Compound & Functional & Segregation energy per defect [eV] & Specific grain-boundary energy [J m⁻²] & Excess volume ΔV/A [Å] \\
\hline
a (10-11) grain boundary in Ru with its tight atom taken out, in a 5-fold cell & PET-MAD (a learned potential) & -0.463 & 0.827 & 0.193 \\